CuAlSTe (space group I212121); HSE06; calculated largest spacing between adjacent energy levels near the Fermi level 1.852 eV; calculated occupied-unoccupied gap 1.852 eV
Ni6ZrGe6 (space group P-31m, No. 162), Ga substituting for Ge (site 2 of 3), substituted fraction x = 1/18; optB88-vdW; near-Fermi-level density of states (DOS, window half-width ≈ 0.4 eV) 0.641 states/eV per atom
Ti2GeO6 (space group P42/mnm, No. 136); SevenNet-0+D3(BJ) (machine-learned potential); single-crystal elastic constant C44 100.3 GPa; Voigt-Reuss-Hill Poisson ratio ν_VRH 0.290; polycrystalline longitudinal sound velocity 8.458 km/s; transverse elastic wave velocity in the polycrystal 4.602 km/s; Debye temperature from elastic constants 704.1 K
Zn2BaSb2(100) slab (space group P4/nmm, No. 129), t_film = 5.0 Å; LDA; workfunction 4.12 eV